Computed values

When trigonal CGe$_{2}$Si$_{5}$ in P3m1 is calculated with HSE06, the calculated VBM–CBM gap is 0.0 eV. We ran HSE06 on orthorhombic SnBaSSe in Pmm2 (on the lattice of SrSnSSe) and found that its calculated VBM–CBM gap is 0.4 eV. We ran HSE03 on trigonal Hf$_{3}$Se$_{2}$Te$_{4}$ in P-3m1 and found that its calculated VBM–CBM gap is 0.0 eV. When trigonal PbB$_{2}$O$_{3}$F$_{2}$ in P31m is calculated with HSE06, the calculated VBM–CBM gap is 6.8 eV.